Simulation summary

Q: What does r2SCAN+rVV10 give for Mn3Hg13S4 (C2/m)?
A: The E_f is -0.32 eV per atom.

Q: What does r2SCAN+rVV10 give for NaBaPdS7 (C2/m) (no spin)?
A: The E_f is -0.80 eV per atom.

Q: What does r2SCAN meta-GGA give for orthorhombic Nd2TiO5?
A: The E_f is -3.63 eV per atom.

Task: estimate the r2SCAN+rVV10 result for RbBeSb (P6_3/mmc, hexagonal).
Answer: E_f -0.33 eV per atom

Q: What does r2SCAN meta-GGA give for SrMnCoP2 (P4/nmm)?
A: The E_f is -0.91 eV per atom.

Task: estimate the DFT (PBEsol) result for Li2HgS2 (I4/mmm, tetragonal).
Answer: E_f -0.86 eV per atom

Q: What does r2SCAN+U+rVV10 give for MnPO4 (C2/c)?
A: The E_f is -2.25 eV per atom.

Task: estimate the r2SCANh result for SrHgSbH (P3m1, trigonal).
Answer: E_f -0.59 eV per atom

Task: estimate the r2SCAN+rVV10 result for Fe3Br2Cl4 (P31m, trigonal).
Answer: E_f -0.99 eV per atom

Q: What does DFT (PBE) give for ReP2 (Pnnm, orthorhombic) (spin polarization neglected)?
A: The E_f is -0.32 eV per atom.

Q: What does r2SCAN meta-GGA give for Y2RuSi2 (C2/m, monoclinic)?
A: The E_f is -0.92 eV per atom.

Task: estimate the r2SCAN+rVV10 result for Hg2TeO3 (Pma2, orthorhombic).
Answer: E_f -0.69 eV per atom

Task: estimate the HSE06 hybrid DFT result for AcOF (P4/nmm, tetragonal).
Answer: E_f -3.97 eV per atom

Task: estimate the r2SCAN meta-GGA result for Ti3Ru3SiSb2 (P-62m, hexagonal).
Answer: E_f -0.58 eV per atom

Task: estimate the r2SCAN meta-GGA result for CeNi3RhB (P6/mmm, hexagonal).
Answer: E_f -0.48 eV per atom

Task: estimate the r2SCAN+U result for Cr3SnO6 (R-3, rhombohedral).
Answer: E_f -2.14 eV per atom

Task: estimate the HSE06 hybrid DFT result for K3Ag2Au7Se6 (C2/m).
Answer: E_f -0.50 eV per atom

Task: estimate the r2SCANh result for La3SbO3 (C2/m).
Answer: E_f -3.13 eV per atom

Task: estimate the r2SCAN+rVV10 result for Ca(H2PO4)2·H2O (P-1, triclinic).
Answer: E_f -1.94 eV per atom
In experiments on Ca(H2PO4)2·H2O (P-1), the formation enthalpy is -3410 kJ/mol for Ca(H2PO4)2(H2O) (triclinic).

Task: estimate the r2SCAN+rVV10 result for Cu2Sb-type MnFeAs.
Answer: E_f -0.30 eV per atom

Task: estimate the r2SCAN meta-GGA result for PdAu2Cd2 (I4/mmm, tetragonal).
Answer: E_f -0.27 eV per atom

Task: estimate the r2SCAN+rVV10 result for MnO(OH)2 (Cm, monoclinic).
Answer: E_f -1.54 eV per atom

Task: estimate the r2SCAN meta-GGA result for BiCuSe2 (R-3m, rhombohedral).
Answer: E_f -0.21 eV per atom
Measurements on BiCuSe2 (phase not stated) find a formation enthalpy of -105.9 kJ/mol (298 K, EMF).

Q: What does DFT (PBE) give for Mn2Au (P6/mmm, hexagonal)?
A: The E_f is 0.13 eV per atom.

Q: What does DFT (PBE) give for Rb2HfSe3 (Cmc2_1, orthorhombic)?
A: The E_f is -1.36 eV per atom.

Q: What does HSE06 hybrid DFT give for FeRuO4 (P21/c)?
A: The E_f is -1.24 eV per atom.

Q: What does HSEsol give for Rb2MoSe4 (Pnma, orthorhombic)?
A: The E_f is -0.87 eV per atom.

Task: estimate the r2SCAN meta-GGA result for TlSnS2 (R-3, rhombohedral).
Answer: E_f -0.44 eV per atom

Task: estimate the r2SCAN+U result for VBrCl (I4_1md, tetragonal).
Answer: E_f -1.41 eV per atom

Q: What does r2SCAN+D4 give for SiH2F2 (P2_1/c, monoclinic)?
A: The E_f is -1.68 eV per atom.

Task: estimate the r2SCAN+rVV10 result for Ir2Te3 (Pbcn).
Answer: E_f -0.26 eV per atom

Q: What does r2SCAN+D4 give for AuTeBr8 (P-1)?
A: The E_f is -0.28 eV per atom.